First-principles data

We ran r2SCAN meta-GGA on Sc2ZrInB [P4/mmm, tetragonal] and found that its colour CIELAB (L*) is 74, its colour CIELAB (a*) is -2, its colour CIELAB (b*) is -4 and its colour CIELAB (C*) is 5.

When Sr5Ir2Zn5 [C2/m, monoclinic] is calculated with r2SCAN meta-GGA, the colour CIELAB (L*) is 75, the colour CIELAB (a*) is 1, the colour CIELAB (b*) is 2 and the colour CIELAB (C*) is 2.

When Cu3AlSe4 [I-42m, tetragonal] is calculated with r2SCAN meta-GGA, the colour CIELAB (L*) is 30, the colour CIELAB (a*) is 7, the colour CIELAB (b*) is -9 and the colour CIELAB (C*) is 12.

We ran r2SCAN meta-GGA on TiIr3B4 [P6_3/m, hexagonal] and found that its colour CIELAB (L*) is 76, its colour CIELAB (a*) is 1, its colour CIELAB (b*) is 2 and its colour CIELAB (C*) is 2.

When Sc2Co2Si [Immm] is calculated with r2SCAN meta-GGA, the colour CIELAB (L*) is 78, the colour CIELAB (a*) is 0.00, the colour CIELAB (b*) is 3 and the colour CIELAB (C*) is 3.

We ran r2SCAN+rVV10 on PtAlSe4 [P2/m, monoclinic] and found that its colour CIELAB (L*) is 70, its colour CIELAB (a*) is -1, its colour CIELAB (b*) is 0.00 and its colour CIELAB (C*) is 1.

When Cu3Au4 [C2/m, monoclinic] is calculated with r2SCAN meta-GGA, the colour CIELAB (L*) is 84, the colour CIELAB (a*) is 2, the colour CIELAB (b*) is 10 and the colour CIELAB (C*) is 10.

We ran r2SCAN meta-GGA on La2Au4ZnSi3 [P-4m2] and found that its colour CIELAB (L*) is 76, its colour CIELAB (a*) is -1, its colour CIELAB (b*) is -2 and its colour CIELAB (C*) is 2.

When TiPdPtZn [I-4m2, tetragonal] is calculated with r2SCAN meta-GGA, the colour CIELAB (L*) is 78, the colour CIELAB (a*) is -3, the colour CIELAB (b*) is 5 and the colour CIELAB (C*) is 6.

We ran r2SCAN meta-GGA on Sc2NiPtGa4 [Amm2, orthorhombic] and found that its colour CIELAB (L*) is 77, its colour CIELAB (a*) is 1, its colour CIELAB (b*) is 3 and its colour CIELAB (C*) is 3.

When Ta3Mn2Rh [P4/mmm, tetragonal] is calculated with r2SCAN meta-GGA, the colour CIELAB (L*) is 79, the colour CIELAB (a*) is 0.00, the colour CIELAB (b*) is 0.00 and the colour CIELAB (C*) is 0.00.

We ran r2SCAN meta-GGA on FeRh5Pd2 [I4/mmm, tetragonal] and found that its colour CIELAB (L*) is 90, its colour CIELAB (a*) is 1, its colour CIELAB (b*) is 2 and its colour CIELAB (C*) is 2.

We ran r2SCAN meta-GGA on CsCl-type RhGa and found that its colour CIELAB (L*) is 73, its colour CIELAB (a*) is -4, its colour CIELAB (b*) is -2 and its colour CIELAB (C*) is 5.

When ScZr5Al6 [Immm] is calculated with r2SCAN meta-GGA, the colour CIELAB (L*) is 75, the colour CIELAB (a*) is 1, the colour CIELAB (b*) is 1 and the colour CIELAB (C*) is 2.

We ran r2SCAN meta-GGA on CaRh6Se8 [R-3, rhombohedral] and found that its colour CIELAB (L*) is 74, its colour CIELAB (a*) is 1, its colour CIELAB (b*) is 3 and its colour CIELAB (C*) is 3.

We ran r2SCAN+U on Cu6FeO8 [Fm-3m, cubic] and found that its colour CIELAB (L*) is 57, its colour CIELAB (a*) is -4, its colour CIELAB (b*) is 3 and its colour CIELAB (C*) is 5.